Task: estimate the PBEsol on HSE06 geometries result for Fe incorporated on the Ga sublattice paired with Li incorporated on the Ga sublattice (FeGa–LiGa) in β-Ga2O3 (space group #12) (charge +1, spin 3, on the Ga site with 4 O at a mean 1.84 Å and the Ga site with 6 O at a mean 2.00 Å, about C1 symmetry, nucleus: O with 2 Ga at 1.89 to 2.01 Å and 1 Li at 1.92 Å, 3.54 Å from the atom with the most spin) (remark: not a gapped ground state in this method).
Answer: isotropic part of the ¹⁷O hyperfine tensor -5.74 MHz, anisotropic part b of the ¹⁷O hyperfine interaction (A∥ = a_iso + 2b) -15.8 MHz, ¹⁷O quadrupole coupling constant -7.79 MHz and ∫(ρ↑ − ρ↓) dV over the atom's Voronoi cell 0.625 electrons

Task: estimate the DD-PBE0 on HSE06 geometries result for C on Al's site next to Zn on Al's site in alpha-Al2O3 (space group R-3c) (charge +2, spin 1, about C1 symmetry, nucleus: O with 4 Al at 1.88 to 2.05 Å, 4.48 Å from the atom with the most spin).
Answer: isotropic part of the ¹⁷O hyperfine tensor -14.2 MHz, anisotropic part b of the ¹⁷O hyperfine interaction (A∥ = a_iso + 2b) -13.4 MHz and ∫(ρ↑ − ρ↓) dV over the atom's Voronoi cell 0.152 electrons

Q: What does PBEsol on HSE06 geometries give for W on Hf's site next to a vacancy of O in HfZrO4 (space group Pc) (polar orthorhombic phase, Hf and Zr in alternate (001) planes, charge +3, spin 1/2, on the O site with 2 Hf and 2 Zr at a mean 2.19 Å, about C1 symmetry, nucleus: O with 1 W at 1.81 Å, 1 Hf at 2.38 Å and 1 Zr at 2.40 Å, 1.81 Å from the atom with the most spin)?
A: The isotropic part of the ¹⁷O hyperfine tensor is 1.65 MHz, the anisotropic part b of the ¹⁷O hyperfine interaction (A∥ = a_iso + 2b) is -1.71 MHz and the ∫(ρ↑ − ρ↓) dV over the atom's Voronoi cell is -0.001 electrons.

Task: estimate the HSE06 result for O on N's site next to a vacancy of B in h-BN (space group P63/mmc) (at the measured lattice, charge 0, spin 1, about C2v symmetry, nucleus: O with 2 B at 1.38 Å, part of the defect, 2.76 Å from the atom with the most spin).
Answer: isotropic part of the ¹⁷O hyperfine tensor -18.6 MHz, anisotropic part b of the ¹⁷O hyperfine interaction (A∥ = a_iso + 2b) -3.34 MHz, ¹⁷O quadrupole coupling constant -5.18 MHz, electric field gradient asymmetry parameter 0.61, ∫(ρ↑ − ρ↓) dV over the atom's Voronoi cell 0.041 electrons and atomic s spin population ρs (PAW sphere) 0.004 electrons

Task: estimate the DD-PBE0 on HSE06 geometries result for Os incorporated on the Ti sublattice (OsTi) in rutile TiO2 (space group #136) (charge +2, spin 1, about C2h symmetry, nucleus: O with 3 Ti at 1.90 to 1.97 Å, 5.44 Å from the atom with the most spin, mean of 2 alike).
Answer: isotropic part of the ¹⁷O hyperfine tensor -1.15 MHz, anisotropic part b of the ¹⁷O hyperfine interaction (A∥ = a_iso + 2b) -0.09 MHz, ¹⁷O quadrupole coupling constant 1.41 MHz and ∫(ρ↑ − ρ↓) dV over the atom's Voronoi cell 0.001 electrons

Task: estimate the r2SCAN on HSE06 geometries result for In incorporated on the Hf sublattice paired with Nb incorporated on the Hf sublattice (InHf–NbHf) in monoclinic HfO2 (charge +1, spin 1/2, about C1 symmetry, nucleus: O with 3 Hf at 2.04 to 2.15 Å, 2.73 Å from the atom with the most spin) (remark: in a test radical the isotropic part was over 25% off the all-electron value).
Answer: isotropic part of the ¹⁷O hyperfine tensor -13.6 MHz and anisotropic part b of the ¹⁷O hyperfine interaction (A∥ = a_iso + 2b) -13.6 MHz

Q: What does r2SCAN on HSE06 geometries give for N incorporated on the O sublattice paired with Si incorporated on the La sublattice (NO–SiLa) in hexagonal La2O3 (charge +3, spin 1/2, on the O site with 4 La at a mean 2.39 Å, about C1 symmetry, nucleus: O with 1 Si at 1.64 Å and 3 La at 2.43 to 2.59 Å, 2.75 Å from the atom with the most spin) (remark: in a test radical the isotropic part was over 25% off the all-electron value)?
A: The isotropic part of the ¹⁷O hyperfine tensor is -5.01 MHz and the anisotropic part b of the ¹⁷O hyperfine interaction (A∥ = a_iso + 2b) is -3.23 MHz.

Task: estimate the r2SCAN on HSE06 geometries result for Cr incorporated on the Ge sublattice (CrGe) in argutite (GeO2) (charge 0, spin 1, about D2h symmetry, nucleus: O with 3 Ge at 1.87 to 1.91 Å, 3.45 Å from the atom with the most spin, mean of 4 alike) (remark: in a test radical the isotropic part was over 25% off the all-electron value).
Answer: isotropic part of the ¹⁷O hyperfine tensor -2.79 MHz and anisotropic part b of the ¹⁷O hyperfine interaction (A∥ = a_iso + 2b) -0.44 MHz

Q: What does r2SCAN on HSE06 geometries give for Al incorporated on the Zr sublattice paired with La incorporated on the Zr sublattice (AlZr–LaZr) in monoclinic ZrO2 (charge -1, spin 1/2, about C1 symmetry, nucleus: O with 1 O at 2.12 Å and 3 Zr at 2.13 to 2.17 Å, 2.12 Å from the atom with the most spin) (remark: this charge is never the stable one; in a test radical the isotropic part was over 25% off the all-electron value)?
A: The isotropic part of the ¹⁷O hyperfine tensor is -93.7 MHz and the anisotropic part b of the ¹⁷O hyperfine interaction (A∥ = a_iso + 2b) is -74.7 MHz.

Q: What does r2SCAN on HSE06 geometries give for Hf incorporated on the Si sublattice paired with Cu at an interstitial site (Hf_{Si}–Cu_{i}) in α-quartz SiO2 (space group #154) (charge 0, spin 1/2, about C1 symmetry, nucleus: O with 1 Si at 1.59 Å and 1 Hf at 1.93 Å, 4.04 Å from the atom with the most spin) (remark: this charge is never the stable one; in a test radical the isotropic part was over 25% off the all-electron value)?
A: The isotropic part of the ¹⁷O hyperfine tensor is -16.8 MHz and the anisotropic part b of the ¹⁷O hyperfine interaction (A∥ = a_iso + 2b) is -1.01 MHz.

Task: estimate the r2SCAN on HSE06 geometries result for Si on Hf's site next to Y on Hf's site in HfSiO4 (space group I41/amd) (charge -2, spin 1/2, about C1 symmetry, nucleus: O with 1 Si at 1.59 Å and 1 Hf at 2.08 Å, 2.72 Å from the atom with the most spin) (remark: in a test radical the isotropic part was over 25% off the all-electron value).
Answer: isotropic part of the ¹⁷O hyperfine tensor -69.0 MHz and anisotropic part b of the ¹⁷O hyperfine interaction (A∥ = a_iso + 2b) -5.42 MHz

Q: What does DD-PBE0 on HSE06 geometries give for Li incorporated on the Zn sublattice paired with a vacancy on the O sublattice (LiZn–VO) in wurtzite ZnO (charge 0, spin 1/2, about Cs symmetry, nucleus: O with 4 Zn at 1.93 to 1.99 Å, 4.56 Å from the atom with the most spin) (remark: this charge is never the stable one)?
A: The isotropic part of the ¹⁷O hyperfine tensor is -14.3 MHz, the anisotropic part b of the ¹⁷O hyperfine interaction (A∥ = a_iso + 2b) is -2.78 MHz, the ¹⁷O quadrupole coupling constant is -0.97 MHz and the ∫(ρ↑ − ρ↓) dV over the atom's Voronoi cell is 0.018 electrons.

Q: What does HSE06 give for F on O's site next to a vacancy of Si in ZrSiO4 (space group I41/amd) (charge 0, spin 1/2, about Cs symmetry, nucleus: O with 1 O at 1.31 Å and 2 Zr at 2.17 to 2.84 Å, with the most spin, mean of 2 alike)?
A: The isotropic part of the ¹⁷O hyperfine tensor is -43.1 MHz, the anisotropic part b of the ¹⁷O hyperfine interaction (A∥ = a_iso + 2b) is -87.0 MHz, the ¹⁷O quadrupole coupling constant is -13.7 MHz, the electric field gradient asymmetry parameter is 0.89, the ∫(ρ↑ − ρ↓) dV over the atom's Voronoi cell is 0.500 electrons and the atomic s spin population ρs (PAW sphere) is 0.008 electrons.

Q: What does r2SCAN on HSE06 geometries give for Hg incorporated on the Mg sublattice (HgMg) in B1 MgO (charge -1, spin 1/2, about Oh symmetry, nucleus: O with 6 Mg at 2.10 to 2.11 Å, 3.64 Å from the atom with the most spin, mean of 8 alike) (remark: in a test radical the isotropic part was over 25% off the all-electron value)?
A: The isotropic part of the ¹⁷O hyperfine tensor is -6.21 MHz and the anisotropic part b of the ¹⁷O hyperfine interaction (A∥ = a_iso + 2b) is -0.27 MHz.

Q: What does PBEsol on HSE06 geometries give for Ga incorporated on the In sublattice paired with Mo incorporated on the In sublattice (GaIn–MoIn) in bixbyite In2O3 (space group #206) (charge +1, spin 1, on the In site with 6 O at a mean 2.18 Å and the In site with 6 O at a mean 2.19 Å, about C1 symmetry, nucleus: O with 1 Mo at 2.00 Å, 1 Ga at 2.24 Å and 2 In at 2.24 to 2.27 Å, 2.0 Å from the atom with the most spin) (remark: not a gapped ground state in this method)?
A: The isotropic part of the ¹⁷O hyperfine tensor is -1.43 MHz, the anisotropic part b of the ¹⁷O hyperfine interaction (A∥ = a_iso + 2b) is -2.47 MHz and the ∫(ρ↑ − ρ↓) dV over the atom's Voronoi cell is 0.037 electrons.

Task: estimate the DD-PBE0 on HSE06 geometries result for Hg incorporated on the Ti sublattice (HgTi) in antiferrodistortive SrTiO3 (charge -1, spin 1/2, about C1 symmetry, nucleus: O with 1 Ti at 1.76 Å, 1 Hg at 2.26 Å and 3 Sr at 2.48 to 2.88 Å, 2.26 Å from the atom with the most spin) (remark: this charge is never the stable one; some of the distortion may be the host's own).
Answer: isotropic part of the ¹⁷O hyperfine tensor 8.19 MHz, anisotropic part b of the ¹⁷O hyperfine interaction (A∥ = a_iso + 2b) 0.38 MHz, ¹⁷O quadrupole coupling constant 0.99 MHz and ∫(ρ↑ − ρ↓) dV over the atom's Voronoi cell -0.006 electrons

Task: estimate the HSE06 result for N incorporated on the O sublattice paired with N incorporated on the O sublattice (NO–NO) in C-type Y2O3 (charge +2, spin 1, about C2 symmetry, nucleus: O with 4 Y at 2.18 to 2.37 Å, 3.45 Å from the atom with the most spin, mean of 2 alike).
Answer: isotropic part of the ¹⁷O hyperfine tensor -0.49 MHz, anisotropic part b of the ¹⁷O hyperfine interaction (A∥ = a_iso + 2b) -0.67 MHz, ¹⁷O quadrupole coupling constant -1.09 MHz, electric field gradient asymmetry parameter 0.71, ∫(ρ↑ − ρ↓) dV over the atom's Voronoi cell 0.013 electrons and site-projected net spin of p character (PAW sphere) 0.007 electrons